DFT results

Within r²SCAN, Ti3Ni12Ga [P-6m2] is found to have a spontaneous magnetization of 0.036 T and a spin polarization ratio at the Fermi level of -74 %. Within r²SCAN+U, tetragonal WSrLiF8 [I-4] is found to have a spontaneous magnetization of 0.081 T. Within r²SCAN+rVV10 shifted to the HSE06 gap, SrYAuTeSe2 [Cmcm] is found to have a RI (long-wavelength limit) of 2.79, a high-frequency dielectric constant of 7.77, an optical constant n at 589 nm of 3.15, a Δn(λ → ∞) of 0.077, a birefringence at a wavelength of 589 nm of 0.147 and a direct optical absorption onset E_onset at 1 μm⁻¹ of 1.82 eV. tetragonal Pb3Cs4Cl10 [I4/mmm] was studied in r²SCAN+rVV10, where its Pb–Cl nearest-neighbor distance equals 2.81 Å and its Cs–Cl nearest-neighbor distance equals 3.37 Å. tetragonal NbTe4 [P4/mcc] was studied in HSE06, where its calculated band gap equals 0.00 eV. In experiments on it, the band gap is 0 eV (metallic, no gap). Within r²SCAN, CaLaN4 [C2] is found to have a Ca 3d PDOS at E_F (states/eV/Ca atom) of 0.14, a La 5d PDOS at E_F (states/eV/La atom) of 0.21, a La 4f PDOS at E_F (states/eV/La atom) of 0.22 and a N 2p PDOS at E_F (states/eV/N atom) of 0.53. tetragonal In2LiNaTe4 [I-4] was studied in r²SCAN+rVV10, where its ΔE_f equals -0.71 eV/atom. tetragonal Pd4Ti2ZrSb4 [I-42m] was studied in r²SCAN, where its shear modulus equals 41.6 GPa, its Young's modulus equals 111 GPa, its lateral contraction ratio ν equals 0.34, its mass density equals 7.63 g/cm³, its bulk modulus (K) equals 114 GPa and its elastic anisotropy index Aᵁ equals 0.37. Within r²SCAN+rVV10, monoclinic YN3O9 [P21/c] is found to have a shear modulus of 15.3 GPa, a Young's modulus of 38.8 GPa, a lateral contraction ratio ν of 0.27, a mass density of 2.88 g/cm³, a bulk modulus (K) of 25.3 GPa and an elastic anisotropy index Aᵁ of 1.6. (NH4)2CuCl4·2H2O [P42/mnm] was studied in HSE06, where its calculated band gap equals 3.27 eV. tetragonal MnCr3 [P4/mmm] was studied in r²SCAN, where its Mn-site V_zz equals 0.49 ×10²¹ V/m², its manganese electric field gradient (EFG) asymmetry parameter equals 0.00, its magnitude of C_Q(Mn) equals 3.92 MHz and its highest Mn NQR frequency equals 1.18 MHz. BaCuAg [P-6m2] was studied in r²SCAN, where its Ba-site V_zz equals -3.65 ×10²¹ V/m², its barium electric field gradient (EFG) asymmetry parameter equals 0.00, its magnitude of C_Q(Ba) equals 20.8 MHz, its highest Ba NQR frequency equals 10.4 MHz, its Cu-site V_zz equals 4.64 ×10²¹ V/m² and its copper electric field gradient (EFG) asymmetry parameter equals 0.00. La2Te5 [Cmcm] was studied in r²SCAN+rVV10, where its La 5d PDOS at E_F (states/eV/La atom) equals 0.038, its La 4f PDOS at E_F (states/eV/La atom) equals 0.029, its Te 5s PDOS at E_F (states/eV/Te atom) equals 0.012 and its Te 5p PDOS at E_F (states/eV/Te atom) equals 0.20. Within r²SCAN, cubic ZnCuIrTi [F-43m] is found to have a calculated band gap of 0.00 eV. Within r²SCAN+rVV10, monoclinic ThBaK2S4 [P2/m] is found to have a ΔE_f of -2.07 eV/atom. orthorhombic C10H16B2Cl6P2 [Cmc21] was studied in r²SCAN+rVV10 shifted to the HSE06 gap, where its n_a(589 nm) equals 1.76, its refractive index along the b axis at 589 nm equals 1.74 and its refractive index n in the crystallographic c direction at λ = 589 nm equals 1.70. Within r²SCAN, hexagonal CuDy3GeSe7 [P63] is found to have a Cu–Se nearest-neighbor distance of 2.34 Å, a Ge–Se nearest-neighbor distance of 2.34 Å and a Dy–Se nearest-neighbor distance of 2.84 Å. Within r²SCAN, monoclinic CuNiCa2 [P21/m] is found to have a Re ε_r at 633 nm wavelength of -3.8 and an absorptive part ε_2 of the complex permittivity for 633 nm light of 14. Cu9O2(SeO3)4Cl6 [P1] was studied in r²SCAN+U, where its net spin moment equals 0.00 μB/atom. Within r²SCAN, LaPdBN [P4/nmm] is found to have a single-crystal elastic constant C11 of 202 GPa, a single-crystal elastic constant C12 of 128 GPa, a single-crystal elastic constant C13 of 108 GPa, a single-crystal elastic constant C33 of 268 GPa, a single-crystal elastic constant C44 of 62.6 GPa and a single-crystal elastic constant C66 of 101 GPa. Within r²SCAN+rVV10, monoclinic In3RbBr6 [P21/c] is found to have an electron occupation of the 4p subshell per rubidium atom of 6.0, a VBM-referenced center of mass of the occupied Rb 4p partial DOS of -10.33 eV, an electron occupation of the 5s subshell per indium atom of 1.6, a VBM-referenced center of mass of the occupied In 5s partial DOS of -2.95 eV, an electron occupation of the 5p subshell per indium atom of 1.1 and an electron occupation of the 4p subshell per bromine atom of 5.4. rhombohedral Ir3Sr2Ge [R-3m] was studied in r²SCAN, where its cell volume per atom equals 19.1 Å³/atom. Within r²SCAN shifted to the HSE06 gap, monoclinic RhBiSr2O6 [C2/m] is found to have a RI (long-wavelength limit) of 3.17, a high-frequency dielectric constant of 10.0, an optical constant n at 589 nm of 3.15, a Δn(λ → ∞) of 0.289, a birefringence at a wavelength of 589 nm of 0.928 and a direct optical absorption onset E_onset at 1 μm⁻¹ of 1.38 eV. Within r²SCAN+rVV10, PuO2(IO3)2 [P21/c] is found to have an abs(m_spin) on Pu (SOC) of 1.55 μB and a net spin moment with SOC of 1.90 μB per formula unit. triclinic FeLaCaSbO6 [P1] was studied in r²SCAN+U, where its B_0 equals 147 GPa. orthorhombic Zn2PdMgBa [Imm2] was studied in r²SCAN, where its reflectivity (450 nm) equals 61 %, its reflectivity (550 nm) equals 66 %, its reflectivity (633 nm) equals 68 % and its reflectivity (650 nm) equals 70 %. Within r²SCAN, orthorhombic GaZnCa3 [Cmcm] is found to have an unscreened free-electron (Drude) plasma energy of 3.73 eV, a minimum unscreened plasma energy over polarizations of 3.58 eV, a lowest-energy plasmon of 10.93 eV, a LSPR quality factor −ε′/ε″ (λ = 633 nm) of 1.1, a solar absorptance of an opaque sample of 33 % and a luminous transmittance of a 10 nm thick film of 45 %. Within r²SCAN, TiVMoRh [P4mm] is found to have a ⟨q_Bader⟩(Ti) of 1.29 e, a ⟨q_Bader⟩(V) of 0.85 e, a ⟨q_Bader⟩(Mo) of -0.80 e and a ⟨q_Bader⟩(Rh) of -1.34 e. monoclinic NbHf5C5 [C2/m] was studied in r²SCAN, where its ⟨V_Bader⟩(Hf) equals 13.3 Å^3, its ⟨V_Bader⟩(Nb) equals 11.5 Å^3 and its ⟨V_Bader⟩(C) equals 13.6 Å^3. monoclinic IrPd3Na3O8 [C2/m] was studied in r²SCAN, where its ⟨V_Bader⟩(Na) equals 8.3 Å^3, its ⟨V_Bader⟩(Pd) equals 16.1 Å^3, its ⟨V_Bader⟩(Ir) equals 11.5 Å^3 and its ⟨V_Bader⟩(O) equals 13.2 Å^3. Within r²SCAN, tetragonal Rh2CoFe [I-4m2] is found to have a ⟨q_Bader⟩(Fe) of 0.62 e, a ⟨q_Bader⟩(Co) of 0.30 e and a ⟨q_Bader⟩(Rh) of -0.46 e. trigonal ULu2Ba3O9 [P-3m1] was studied in r²SCAN, where its cell volume per atom equals 16.1 Å³/atom.